hexagonal PdZrSi (space group P63mc, #186) by rSCAN (remark: doubtful: it includes the strain energy of another functional's geometry) => energy relative to the Pnma structure 131.0 meV/atom
cubic PdPtSi (space group F-43m, #216) by LAK (remark: doubtful: it includes the strain energy of another functional's geometry) => energy relative to the Pnma structure 39.86 meV/atom
HfSi (space group P63/mmc) by WC (remark: doubtful: it includes the strain energy of another functional's geometry) => energy relative to the Pnma structure 743.3 meV/atom
OF2 (space group P42/mnm) by SevenNet-0 (machine-learned potential) (remark: doubtful: it includes the strain energy of another functional's geometry) => energy relative to the Pnma structure 478.7 meV/atom
TlPbBr3 (space group Pm-3m) by LAK (remark: doubtful: it includes the strain energy of another functional's geometry) => energy relative to the Pnma structure 126.8 meV/atom
rhombohedral CoTa (space group R-3m, #166) by DFT-LDA (remark: doubtful: it includes the strain energy of another functional's geometry) => energy relative to the Pnma structure 520.2 meV/atom
rhombohedral GaIr (space group R-3m, #166) by SCAN (remark: doubtful: it includes the strain energy of another functional's geometry) => energy relative to the Pnma structure 65.69 meV/atom
tetragonal carbon dioxide (space group P42/mnm, #136) by r2SCAN+D4 => energy relative to the Pnma structure -3.45 meV/atom
Ni2Ge (space group P-62m) by MS1 (remark: doubtful: it includes the strain energy of another functional's geometry) => energy relative to the Pnma structure 3.01 meV/atom
cubic corrosive sublimate (space group Fm-3m, #225) by rev-vdW-DF2 (remark: doubtful: two programs disagree under rev-vdW-DF2) => energy relative to the Pnma structure 237.3 meV/atom
NaTi2O4 (space group Fd-3m) by AM05 (remark: doubtful: it includes the strain energy of another functional's geometry) => energy relative to the Pnma structure 8.82 meV/atom
tetragonal tungsten monophosphide (space group I41md, #109) by RPA@r2SCAN => energy relative to the Pnma structure 12.58 meV/atom
TaCoSi (space group F-43m) by LDA (VWN) (remark: doubtful: it includes the strain energy of another functional's geometry) => energy relative to the Pnma structure 86.96 meV/atom
TiPdGe (space group F-43m) by hybrid DFT (HSE06) (remark: doubtful: it includes the strain energy of another functional's geometry) => energy relative to the Pnma structure 81.24 meV/atom
hexagonal mercury monoxide (space group P63mc, #186) by DFT-LDA (remark: doubtful: it includes the strain energy of another functional's geometry) => energy relative to the Pnma structure 136.6 meV/atom
FeAl (space group Pm-3m) by WC (remark: doubtful: it includes the strain energy of another functional's geometry) => energy relative to the Pnma structure -44.63 meV/atom
cubic vanadium(II) sulfide (space group F-43m, #216) by RPA@PBEsol (remark: doubtful: it includes the strain energy of another functional's geometry) => energy relative to the Pnma structure 397.8 meV/atom
CSe2 (space group Pa-3) by DFT-LDA => energy relative to the Pnma structure 5.12 meV/atom
tetragonal calcium titanium trioxide (space group I4/mcm, #140) by DFT (PBEsol) => energy relative to the Pnma structure 17.80 meV/atom
hexagonal PtHfGe (space group P63mc, #186) by WC (remark: doubtful: it includes the strain energy of another functional's geometry) => energy relative to the Pnma structure 38.71 meV/atom
hexagonal SnAuZr (space group P63mc, #186) by DFT (PBEsol) => energy relative to the Pnma structure 3.80 meV/atom
cubic hafnium(IV) selenide (space group Pa-3, #205) by PET-OMat-S (machine-learned potential) (remark: doubtful: it includes the strain energy of another functional's geometry) => energy relative to the Pnma structure 51.60 meV/atom
rhombohedral AuLa (space group R-3m, #166) by AM05 (remark: doubtful: it includes the strain energy of another functional's geometry) => energy relative to the Pnma structure 162.4 meV/atom
Bi (space group Pnma), started as P21/m by DFT (r2SCAN) => energy relative to the Pnma structure 0.00 meV/atom
hexagonal tungsten mononitride (space group P63mc, #186) by HSE03 (remark: doubtful: it includes the strain energy of another functional's geometry) => energy relative to the Pnma structure 200.3 meV/atom
tetragonal NiNbSi (space group P4/nmm, #129) by vdW-DF-cx (remark: doubtful: it includes the strain energy of another functional's geometry) => energy relative to the Pnma structure 40.51 meV/atom